DFT results

Calculations on Fe migration by the interstitial mechanism in Zr in P63/mmc with PBEsol on r2SCAN geometries (remark: not checked against measurements; activation energies built on it missed their lab check) yield a diffusion barrier along [001] of 0.36 eV and a 3D migration barrier of 0.36 eV.

Calculations on Na diffusion via vacancies in Os in P6_3/mmc (substitutional on the Os site, paired with V_Os) with DFT-r2SCAN (remark: not checked against measurements) yield a barrier to migration parallel to the (001) plane of 3.02 eV, an upper bound on the barrier to 3D long-range migration, E_m of 3.14 eV, an E_saddle,max (solute hops) − E_min (solute–vacancy pair) of 0.69 eV and an E_b(solute–vacancy), with E_b > 0 for attraction of 0.47 eV.